r²SCAN+rVV10 gives single Bi adatom on a free-standing h-BN monolayer containing a divacancy (remark: this method missed its lab check) an E_sheet + E_free atom − E_sheet+atom at the most stable site of 4.93 eV, an E_TS (through-sheet penetration, free atom = 0) of -2.26 eV, an energy at the most stable site relative to bulk Bi of -2.38 eV, an energy at the through-sheet saddle point with respect to bulk bismuth of 0.29 eV, an energy relative to an adatom on the pristine sheet at its deepest site of -4.75 eV and an energy of the penetration transition state referenced to the adatom on the pristine sheet of -2.08 eV. RPBE on r²SCAN+rVV10 geometries predicts that one cesium atom on an unsupported, defect-free monolayer of 1H-WS2 (remark: the same calculation in r2SCAN+rVV10 missed its lab check) has an E_sheet + E_free atom − E_sheet+atom at the most stable site of 0.91 eV and an E_TS (through-sheet penetration, free atom = 0) of 14.64 eV. rev-vdW-DF2 on r²SCAN+rVV10 geometries gives free-standing defect-free H-phase WSe2 monolayer with one Ir adatom, at 4% biaxial tensile strain (remark: the same calculation in r2SCAN+rVV10 missed its lab check) an E_sheet + E_free atom − E_sheet+atom at the most stable site of 4.69 eV and an E_TS (through-sheet penetration, free atom = 0) of -3.10 eV. HSE06+rVV10 on r²SCAN+rVV10 geometries gives one Sb atom on free-standing graphene with a six-atom hole (one ring) whose 6 rim atoms are replaced by N (remark: the same calculation in r2SCAN+rVV10 missed its lab check) an E_sheet + E_free atom − E_sheet+atom at the most stable site of 3.62 eV and an energy relative to an adatom on the pristine sheet at its deepest site of -3.43 eV. HSE06+rVV10 on r²SCAN+rVV10 geometries gives a single Sr atom on free-standing graphene with an O-doped divacancy (4 rim C atoms replaced by O) (remark: the same calculation in r2SCAN+rVV10 missed its lab check) an E_sheet + E_free atom − E_sheet+atom at the most stable site of 2.22 eV and an energy relative to an adatom on the pristine sheet at its deepest site of -1.20 eV. HSE06+rVV10 on r²SCAN+rVV10 geometries predicts that one Ti atom on substrate-free monolayer 1H-WSe2 with a W-centred vacancy including three of its first-shell Se atoms (cut from the top face) (remark: the same calculation in r2SCAN+rVV10 missed its lab check) has an E_sheet + E_free atom − E_sheet+atom at the most stable site of 6.43 eV, an E_TS (through-sheet penetration, free atom = 0) of -6.31 eV, an energy relative to an adatom on the pristine sheet at its deepest site of -5.06 eV and an energy of the penetration transition state referenced to the adatom on the pristine sheet of -4.95 eV. HSE06+rVV10 on r²SCAN+rVV10 geometries predicts that an isolated Mg atom on unsupported graphene with a carbon divacancy (remark: the same calculation in r2SCAN+rVV10 missed its lab check) has an E_sheet + E_free atom − E_sheet+atom at the most stable site of 1.72 eV, an E_TS (through-sheet penetration, free atom = 0) of -0.82 eV, an energy relative to an adatom on the pristine sheet at its deepest site of -1.54 eV and an energy of the penetration transition state referenced to the adatom on the pristine sheet of -0.65 eV. RPBE on r²SCAN+rVV10 geometries predicts that Al adatom on free-standing 1H-MoSe2 monolayer with a MoSe_6 vacancy, one Mo removed with all six nearest Se (remark: the same calculation in r2SCAN+rVV10 missed its lab check; the empty opening is metastable) has an E_sheet + E_free atom − E_sheet+atom at the most stable site of 5.60 eV and an energy relative to an adatom on the pristine sheet at its deepest site of -4.81 eV.